First-principles data

We ran DFT-HSE06 on Ru on Zr's site in monoclinic ZrO2 (space group P21/c) (remark: less sure for a partly filled d or f shell; the host's gap may be too narrow) and found that its (1−/2−) level relative to the valence band maximum is 3.97 eV and its (1−/2−) level's depth below the conduction band minimum is 1.29 eV.

When the point defect As_O in β-gallium oxide (space group No. 12) (lowest-energy configuration for each charge state) is calculated with DFT-HSE06 (remark: its two charges lie on unlike sites or axes; not checked against measurements), the (1+/1−) level relative to the valence band maximum is 3.06 eV, the d(E_T − E_V)/dp, +1/-1 level is 2 meV/GPa and the pressure coefficient of the depth of the (+1/-1) charge transition level below the conduction band edge is 44 meV/GPa.

We ran DD-r2SCAN on the point defect Si_N in w-aluminum nitride (lowest-energy configuration for each charge state) (remark: not checked against measurements) and found that its (0/1−) level relative to the valence band maximum is 3.49 eV, its d(E_T − E_V)/dp, 0/-1 level is 11 meV/GPa and its pressure coefficient of the depth of the (0/-1) charge transition level below the conduction band edge is 33 meV/GPa.

We ran rev-vdW-DF2 on chlorine atom replacing bismuth in a free-standing BiOCl monolayer (remark: one charge is never the lowest in HSE06 (negative U); such values missed their lab check) and found that its (0/1−) level relative to the valence band maximum is 1.25 eV, its (0/1−) level's depth below the conduction band minimum is 1.50 eV and its absolute (0/-1) transition level (vacuum level = 0) is -6.41 eV.

When the point defect Ru_In in zinc-blende indium phosphide (space group No. 216) is calculated with G0W0@r2SCAN + r2SCAN+rVV10 relaxation energies (remark: less sure for a partly filled d or f shell; not converged with the cell's size; not checked against measurements), the (1+/0) level relative to the valence band maximum is 0.96 eV.

We ran DFT-r2SCAN on the (B_C–Mg_C) defect complex in cubic diamond (carbon) (lowest-energy configuration for each charge state) and found that its (1+/0) level relative to the valence band maximum is 0.88 eV, its d(E_T − E_V)/dp, +1/0 level is 1 meV/GPa and its pressure coefficient of the depth of the (+1/0) charge transition level below the conduction band edge is 4 meV/GPa.

When the point defect Pd_i in corundum (alumina) is calculated with G0W0@r2SCAN + r2SCAN relaxation energies (remark: a lower state may be missing; the guest may have taken a host atom's site; less sure for a partly filled d or f shell; an unsure finite-size correction; the host's gap may be too narrow; not converged with the cell's size; not checked against measurements), the (4+/3+) level relative to the valence band maximum is 2.18 eV.

We ran r2SCAN+rVV10 on substitutional defect Mo_S in an unsupported 2H-WS2 sheet one monolayer thick (remark: such values missed their lab check) and found that its (1+/0) level relative to the valence band maximum is 0.31 eV, its (1+/0) level's depth below the conduction band minimum is 1.67 eV, its absolute (+1/0) transition level (vacuum level = 0) is -5.64 eV, its (0/1−) level relative to the valence band maximum is 1.52 eV, its (0/1−) level's depth below the conduction band minimum is 0.45 eV and its absolute (0/-1) transition level (vacuum level = 0) is -4.43 eV.

When copper interstitial in amorphous Si2N2O (ensemble mean over amorphous models, lowest-energy site in each) is calculated with HSE06 on r2SCAN geometries (remark: not checked against measurements; a learned potential made the glass; the guest binds to a flaw of the glass in some cells), the (1+/1−) level relative to the valence band maximum is 2.72 eV.

When the point defect Au_Si in 4H-silicon carbide (hexagonal Si site, spin moment 2 μB in charge state +1 and 3 μB in charge state 0) is calculated with HISS (remark: this method missed its lab check), the (1+/0) level relative to the valence band maximum is 0.60 eV and the (1+/0) level's depth below the conduction band minimum is 3.08 eV.

We ran G0W0@r2SCAN + r2SCAN relaxation energies on the point defect Zn_i in germanium-I (remark: an unsure finite-size correction; a lower state may be missing; spin-orbit coupling matters here, and is left out; not converged with the cell's size; not checked against measurements) and found that its (1+/0) level relative to the valence band maximum is 0.50 eV.

We ran DFT-HSE06 on the point defect Sn_Al in Al7BN8 (space group No. 8) (ordered compound, not a random alloy, Wyckoff site 4b, 4 × N at d_avg = 1.90 Å) (remark: a charge may not be stable; the host's gap may be too narrow; this method missed its lab check) and found that its (1+/0) level relative to the valence band maximum is 3.82 eV, its (1+/0) level's depth below the conduction band minimum is 1.24 eV, its (0/1−) level relative to the valence band maximum is 3.87 eV and its (0/1−) level's depth below the conduction band minimum is 1.19 eV.

We ran DFT-HSE06 on the (F_O–H_i) defect complex in zirconium silicate (ZrSiO4) (space group No. 141) (lowest-energy configuration for each charge state) (remark: not checked against measurements) and found that its (0/1−) level relative to the valence band maximum is 6.04 eV, its d(E_T − E_V)/dp, 0/-1 level is 25 meV/GPa and its pressure coefficient of the depth of the (0/-1) charge transition level below the conduction band edge is 2 meV/GPa.

When the point defect Ti_i in rhombohedral antimony telluride is calculated with DFT-HSE06 (remark: an unsure finite-size correction; a lower state may be missing; spin-orbit coupling matters here, and is left out; less sure for a partly filled d or f shell; a charge may not be stable; this method missed its lab check), the (3+/2+) level relative to the valence band maximum is 0.14 eV and the (3+/2+) level's depth below the conduction band minimum is 0.30 eV.

When the point defect Be_Ga in zinc-blende gallium arsenide (space group No. 216) is calculated with r2SCAN with HSE06 band edges + a hydrogenic model with r2SCAN's band mass (remark: spin-orbit coupling matters here, and is left out; this method missed its lab check), the (0/1−) level relative to the valence band maximum is 0.03 eV and the (0/1−) level's depth below the conduction band minimum is 1.33 eV. Experiment gives GaAs (zincblende, F-43m) a defect level above the valence band of 0.028 eV (for Be, acceptor, Ga site) and a defect level above the valence band of 0.028 eV (for Be, acceptor).

We ran DFT-HSE06 on the point defect Sr_Hf in baddeleyite-type hafnium oxide (total spin moment of 1 μB in the -1 charge state and 0 μB in the -2 charge state) (remark: one charge is never the lowest (negative U)) and found that its (1−/2−) level relative to the valence band maximum is 1.11 eV and its (1−/2−) level's depth below the conduction band minimum is 4.61 eV.

We ran dielectric-dependent range-separated hybrid r2SCAN on Fe on Mo's site in free-standing monolayer 2H-MoTe2 (remark: such values missed their lab check) and found that its (0/1−) level relative to the valence band maximum is 1.28 eV, its (0/1−) level's depth below the conduction band minimum is 0.63 eV and its absolute (0/-1) transition level (vacuum level = 0) is -4.12 eV.

When B substitutional at the Sn site of freestanding single-layer 1T-SnS2 is calculated with dielectric-dependent range-separated hybrid r2SCAN (remark: one charge is never the lowest in HSE06 (negative U); such values missed their lab check), the (1+/0) level relative to the valence band maximum is 2.29 eV, the (1+/0) level's depth below the conduction band minimum is 1.30 eV, the absolute (+1/0) transition level (vacuum level = 0) is -5.74 eV, the (0/1−) level relative to the valence band maximum is 2.05 eV, the (0/1−) level's depth below the conduction band minimum is 1.53 eV and the absolute (0/-1) transition level (vacuum level = 0) is -5.97 eV.

We ran G0W0@r2SCAN + r2SCAN relaxation energies on the point defect H_F in rutile magnesium fluoride (remark: the host's gap may be too narrow; not converged with the cell's size; not checked against measurements) and found that its (2+/0) level relative to the valence band maximum is 5.88 eV.

We ran r2SCAN+rVV10 with HSE06 band edges on the point defect Cr_i in alpha-germanium telluride (space group No. 160) (remark: a lower state may be missing; spin-orbit coupling matters here, and is left out; less sure for a partly filled d or f shell; this method missed its lab check) and found that its (1+/0) level relative to the valence band maximum is 0.70 eV and its (1+/0) level's depth below the conduction band minimum is 0.02 eV.

When Rh on Ga's site in InGaZnO4 (space group P2/m) (with its cations ordered, net spin 2 μB at charge 0 and 1 μB at charge -1) is calculated with DFT-r2SCAN (remark: one charge would lose its carrier to a band; this method missed its lab check), the (0/1−) level relative to the valence band maximum is 2.12 eV and the (0/1−) level's depth below the conduction band minimum is -0.33 eV.

When the point defect Bi_Sn in zinc orthostannate (Zn2SnO4) (space group No. 91) is calculated with DD-RSH-CAM (remark: spin-orbit coupling matters here, and is left out; the host's gap may be too wide; this method missed its lab check), the (1+/1−) level relative to the valence band maximum is 3.71 eV and the (1+/1−) level's depth below the conduction band minimum is 1.07 eV.

We ran DD-r2SCAN on N on O's site next to N on O's site in hexagonal La2O3 (space group P-3m1) (in its lowest form at each charge) (remark: not checked against measurements) and found that its (3+/2+) level relative to the valence band maximum is 2.79 eV, its d(E_T − E_V)/dp, +3/+2 level is 10 meV/GPa and its pressure coefficient of the depth of the (+3/+2) charge transition level below the conduction band edge is -7 meV/GPa.

We ran DFT-r2SCAN on N on O's site in amorphous In-Ga-Zn oxide (In:Ga:Zn = 2:3:1) (at an O site originally bonded to Ga at 1.87 Å, In at 2.12 Å, In at 2.14 Å) (remark: a learned potential made the glass; not checked against measurements, and a related check on crystals missed; one site in one model) and found that its (1+/1−) level relative to the valence band maximum is 1.11 eV.